Calculated properties

compound; symmetry; case; theory; remark; unstable stacking fault energy γ_usf with relaxation only normal to the slip plane [mJ/m²]; generalised stacking fault energy at complete slip, with relaxation restricted to the normal direction [mJ/m²]
SiC; P63mc; slip by 1/3[-1100] on the (0001) plane, 4H crystal, shear across the narrowly spaced glide-set layers, in-plane lattice shortened biaxially by 2%; HSE06 on r²SCAN geometries; not checked against measurements; 3536; 17.2